Computed values

[rev-vdW-DF2] α-quartz SiO2(0001) with a geminal silanol density of 9.7 nm⁻², band of the O-H stretch of weakly hydrogen-bonded OH bonded to Si (one mode per cell) at the reacting site after the step O-H* + HfCl4 → O-HfCl3* + HCl, 1.4 nm² cell (remark: the product may have lower forms): average length of the stretching bonds = 0.976 Å